Calculated properties

We ran r²SCAN molecular dynamics on one impact of a neutral 50 eV Ar atom on adsorbate-free buckled-dimer Si(100)-p(2×2) surface (incident along the normal, on a line that passes 1.79 Å from Si at the top and 0.84 Å from Si 1.4 Å below the top, slab at 0 K, depths below the host's highest atom, negative above it) (remark: one trajectory, not a mean) and found that its projectile–nearest-atom separation at 0.8 fs is 3.77 angstrom, its projectile–nearest-atom separation at 5 fs is 3.21 angstrom, its projectile–nearest-atom separation at 9.2 fs is 2.70 angstrom, its projectile–nearest-atom separation at 13.4 fs is 2.28 angstrom, its projectile–nearest-atom separation at 17.8 fs is 2.00 angstrom and its projectile–nearest-atom separation at 22.3 fs is 1.79 angstrom.
When one impact of a neutral 14.3 eV Xe atom on clean Pt(111) surface (incident at 45° from the normal, on a line that passes 0.70 Å from Pt at the top and 1.57 Å from Pt at the top, slab at 0 K, depths below the host's highest atom, negative above it) is calculated with r²SCAN molecular dynamics (remark: one trajectory, not a mean), the projectile–nearest-atom separation at 1.3 fs is 4.44 angstrom, the projectile–nearest-atom separation at 16.5 fs is 3.89 angstrom, the projectile–nearest-atom separation at 30.6 fs is 3.41 angstrom, the projectile–nearest-atom separation at 44.8 fs is 3.01 angstrom, the projectile–nearest-atom separation at 59 fs is 2.71 angstrom and the projectile–nearest-atom separation at 73.8 fs is 2.45 angstrom.
We ran r²SCAN molecular dynamics on one impact of a neutral 25 eV He atom on clean W(100) surface (incident along the normal, on a line that passes 1.87 Å from W at the top and 0.60 Å from W 1.5 Å below the top, slab at 0 K, depths below the host's highest atom, negative above it) (remark: one trajectory, not a mean) and found that its projectile–nearest-atom separation at 0.4 fs is 3.51 angstrom, its projectile–nearest-atom separation at 2.3 fs is 2.98 angstrom, its projectile–nearest-atom separation at 4.1 fs is 2.51 angstrom, its projectile–nearest-atom separation at 6.1 fs is 2.13 angstrom, its projectile–nearest-atom separation at 8 fs is 1.90 angstrom and its projectile–nearest-atom separation at 10.1 fs is 1.39 angstrom.
We ran r²SCAN molecular dynamics on one impact of a neutral 42 eV Ar atom on (0001) graphite surface (incident along the normal, on a line that passes 0.08 Å from C at the top and 1.36 Å from C at the top, slab at 0 K, depths below the host's highest atom, negative above it) (remark: one trajectory, not a mean) and found that its projectile–nearest-atom separation at 0.9 fs is 3.42 angstrom, its projectile–nearest-atom separation at 5.5 fs is 2.77 angstrom, its projectile–nearest-atom separation at 10.1 fs is 2.14 angstrom, its projectile–nearest-atom separation at 15 fs is 1.57 angstrom, its projectile–nearest-atom separation at 19.8 fs is 1.31 angstrom and its projectile–nearest-atom separation at 22.3 fs is 1.40 angstrom.
We ran r²SCAN molecular dynamics on one impact of a neutral 15 eV Ar atom on clean monoclinic HfO2(-111) surface (incident along the normal, aimed at a point 0.1 Å from the highest Hf atom, on a line that passes 1.69 Å from O at the top and 0.10 Å from Hf 0.9 Å below the top, slab at 0 K, depths below the host's highest atom, negative above it) (remark: one trajectory, not a mean) and found that its projectile–nearest-atom separation at 1.3 fs is 3.92 angstrom, its projectile–nearest-atom separation at 8.9 fs is 3.35 angstrom, its projectile–nearest-atom separation at 16.6 fs is 2.81 angstrom, its projectile–nearest-atom separation at 24.3 fs is 2.35 angstrom, its projectile–nearest-atom separation at 32.7 fs is 1.87 angstrom and its projectile–nearest-atom separation at 38.4 fs is 1.71 angstrom.